Compound	Symmetry	System	Functional	Result
SrPdSi	P63/mmc, #194	-	r2SCAN	D_calc 5.207 g/cm^3; mean NN distance 2.722 angstrom; a-axis length 4.152 angstrom; lattice parameter c 9.492 angstrom; average distance from the Pd site to its 3 nearest neighbors 2.397 angstrom
MgCu2Sn2	C2/m, #12	-	PBEsol	ΔEf -0.06 eV per atom
In5GaP5As	P3m1, #156	+2% biaxial strain in the (11-20) plane	r2SCAN	ΔE vs. the undeformed cell 8.535 meV per atom; mean in-plane stress (negative in compression) 2.653 GPa
TlClBr2	P1, #1	-	HSE06+D3(BJ)	softest optical mode frequency at q = 0 (negative if unstable) 33.54 cm^-1
K2CdSnBr6	R3, #146	-	GW (G0W0 from r2SCAN)	calculated energy band gap 3.20 eV
Ag3PS4	Pmn21	+0.5% biaxial strain in the (100) plane	PBEsol	ΔE vs. the undeformed cell 0.284 meV per atom; mean in-plane stress (negative in compression) 0.442 GPa
Pt2Ge	I4/mmm, #139	on the lattice of Pt2Si	LAK	density of states within about 0.2 eV of the Fermi energy 0.237 states/eV per atom; average Fermi velocity 11.21 10⁵ m/s
Ti2TaVGe2	P-4m2, #115	-	vdW-DF3-opt2	ΔEf -0.54 eV per atom